Calculated properties

Cd3HgZnTe5 (space group R3m), (11-20) surface, 4.6 Å film | PET-OMAD-S (machine-learned potential) | surface energy σ 0.21 J/m^2